Formula	Space group	Case	Theory	Result
LaPdZn	P31m, #157	Hf replacing La, 1 in 9	HISS	N(E) within ~0.4 eV of E$_F$ 0.558 states/eV per atom
Mg$_7$Sc	Fm$\bar{3}$m, #225	neutral Mg interstitial, 64-atom cell	DFT-PBEsol	N(E) within ~0.4 eV of E$_F$ 0.706 states/eV per atom
Ba$_3$LaTi$_4$O$_{12}$	P4/mmm, #123	neutral missing O atom (site 1 of 3), 40-atom cell	HISS	N(E) within ~0.4 eV of E$_F$ 0.179 states/eV per atom
anti-Th3P4-type Y$_4$Sb$_3$	-	-	DFT-r2SCAN	N(E) within ~0.4 eV of E$_F$ 0.880 states/eV per atom
Nb$_6$Mn$_7$	R$\bar{3}$m, #166	-	BEEF-vdW	N(E) within ~0.4 eV of E$_F$ 1.352 states/eV per atom
Sc$_3$ZrSn$_2$	P$\bar{4}$m2, #115	neutral antisite Sc on the Zr sublattice, 24-atom cell	HSE12	N(E) within ~0.4 eV of E$_F$ 0.438 states/eV per atom
Sb4Se3	C2/m	P substituting for Se (site 3 of 3), 1 in 18	r²SCAN+D3(BJ)	N(E) within ~0.4 eV of E$_F$ 0.133 states/eV per atom
BaIrO$_3$	C2/c, #15	Br replacing O (site 5 of 5), 1 in 18	DFT-r2SCAN	N(E) within ~0.4 eV of E$_F$ 0.548 states/eV per atom
SrY3In4	P4/mmm	neutral Y-on-In antisite, 32-atom cell	HISS	N(E) within ~0.4 eV of E$_F$ 0.554 states/eV per atom
Cu$_2$GeS$_3$	Imm2, #44	P replacing S (next to 3 Cu and 1 Ge), 1 in 15	r²SCAN+D3(BJ)-ATM	N(E) within ~0.4 eV of E$_F$ 0.198 states/eV per atom
InAl$_5$N$_5$P	Cm, #8	-	DFT-PBEsol	N(E) within ~0.4 eV of E$_F$ 0.030 states/eV per atom
CrRu3	P-6m2	W substituting for Cr, 1 in 9	MS-PBEl	N(E) within ~0.4 eV of E$_F$ 0.997 states/eV per atom
Nb$_2$TiMoC$_4$	I$\bar{4}$m2, #119	Ag replacing Mo, 1 in 4	OFR2	N(E) within ~0.4 eV of E$_F$ 0.422 states/eV per atom
MoCo$_4$Pt	F$\bar{4}$3m, #216	neutral antisite Mo on the Pt sublattice, 24-atom cell	DFT-PBEsol	N(E) within ~0.4 eV of E$_F$ 1.516 states/eV per atom; spin polarization around the Fermi energy -29.86 %; net spin magnetic moment per cell 9.295 Bohr magnetons; highest spin magnetic moment among all atomic sites 0.644 Bohr magnetons
AlSbSe$_4$	C2/m, #12	neutral antisite Sb on the Se sublattice (next to 1 Al and 2 Sb), 36-atom cell	HSEsol	N(E) within ~0.4 eV of E$_F$ 0.212 states/eV per atom
Mg$_{14}$CuBi	P$\bar{6}$m2, #187	Al replacing Mg (next to 12 Mg), 2.38% Al	HSE12s	N(E) within ~0.4 eV of E$_F$ 0.337 states/eV per atom